First-principles data

crystal	symmetry	case	functional	result
Ti4Zn3	P6/mmm	-	r²SCAN	mean atomic volume 15 Å^3/atom
RbKEu2Bi2	P4mm	-	r2SCAN+rVV10	total magnetic moment per atom 2.3 μB per atom
Ti$_{2}$Mn$_{4}$Ge$_{3}$C$_{3}$	#15	-	r²SCAN	DOS at E$_{F}$ 0.28 per eV per atom
Ni$_{6}$Ir$_{2}$Ge	#2	-	r²SCAN	total magnetic moment per atom 0.4 μB per atom
Bi2Sn5S8	P-3m1	-	r2SCAN+rVV10	Bi 6s PDOS at E$_{F}$ (states/eV/Bi atom) 0.001; Bi 6p PDOS at E$_{F}$ (states/eV/Bi atom) 0.007; Sn 5s PDOS at E$_{F}$ (states/eV/Sn atom) 0.006; Sn 5p PDOS at E$_{F}$ (states/eV/Sn atom) 0.007; S 3p PDOS at E$_{F}$ (states/eV/S atom) 0.007
BaSrCaWO$_{6}$	#16	-	r²SCAN	splitting of the top two valence bands 0.00 eV
RbDy$_{2}$Ag$_{3}$Te$_{5}$	#63	-	r2SCAN+rVV10	average electron effective mass 0.52 m₀
WNi$_{4}$Pt$_{4}$	#139	-	r²SCAN	DOS(E$_{F}$) (with SOC) 1.04 per eV per atom; spin-orbit-corrected cohesive energy E$_{coh}$ 5.25 eV/atom
Pd$_{2}$AgAu$_{3}$	#123	-	r²SCAN	imaginary part of the interband dielectric function at 0.5 eV 51; imaginary part of the interband dielectric function at 0.75 eV 24; imaginary part of the interband dielectric function at 1 eV 21; imaginary part of the interband dielectric function at 1.25 eV 20; imaginary part of the interband dielectric function at 1.5 eV 19; imaginary part of the interband dielectric function at 2 eV 14
SrGaSi	Pmmm	-	r²SCAN	average interband ε₂ between 800 and 2500 nm 11
CaPb$_{2}$Sn$_{3}$Te$_{6}$	#12	119Sn Mössbauer spectroscopy	r2SCAN+rVV10	mean IS (vs. CaSnO$_{3}$ or SnO$_{2}$) 3.66 mm/s
LiSrRu$_{2}$O$_{8}$	#12	-	HSE	computed bandgap energy 0.0 eV
RbLi(NH2)2	Pnma	-	r2SCAN+rVV10	electron occupation of the 4p subshell per rubidium atom 6.0; Rb 4p-band center vs. VBM (occupied states) -10.42 eV; electron occupation of the 2p subshell per nitrogen atom 4.5; N 2p-band center vs. VBM (occupied states) -2.52 eV; electron occupation of the 1s subshell per hydrogen atom 0.4; H 1s-band center vs. VBM (occupied states) -5.60 eV
KAgMnCl4	P21/m	-	r2SCAN+U+rVV10	energy above the ground-state hull 81 meV atom⁻¹; D$_{calc}$ 3.19 g cm⁻³
YZrZn	Cmcm	-	r²SCAN	bare plasma frequency ω$_{pl}$ 3.45 eV; root mean square (RMS) electron velocity on the Fermi surface 3.56 ×10⁵ m/s; ρ$_{0}$ × λ 15.6 ×10⁻¹⁶ Ω m²; smallest principal plasma frequency 2.96 eV; largest intraband plasma frequency 3.99 eV; resistivity scaling figure of merit ρλ for the best axis 12.0 ×10⁻¹⁶ Ω m²
Na$_{3}$In$_{3}$HfS$_{8}$	#166	-	r2SCAN shifted to the HSE06 gap	computed absorption edge offset above E$_{g}$ 0.23 eV; direct absorption onset at α = 10 μm⁻¹ 3.22 eV; direct contribution to the absorption coefficient at 589 nm 0.00 per μm; maximum theoretical PV efficiency for a 0.5-micrometer-thick absorber (direct absorption only) 9.7 %